First-principles data

According to r2SCAN, F-43m CdTe containing 9.0×10²⁰ cm⁻³ of P_Te defects (6.25% of Te sites) (regular array of uncharged dopant atoms, r2SCAN+rVV10-optimized cell of the undoped host, spin-orbit effects omitted) (remark: not checked against measurements) has a Fermi level penetration into the valence band (rigid bands of the pure host, same hole density) of 0.198 eV and a D(E_F) for rigid bands of the pure host at matched hole density of 7.1e+21 per eV per cm³.
According to TASK on r2SCAN geometries, F-43m AlP containing 3.8×10²⁰ cm⁻³ of Zn_Al defects (1.56% of Al sites) (neutral dopants in a periodic supercell, undoped r2SCAN lattice parameters, without SOC) (remark: not checked against measurements) has a penetration of the Fermi level into the valence band of the impurity-free host with as many holes in a uniform negative background of 0.082 eV.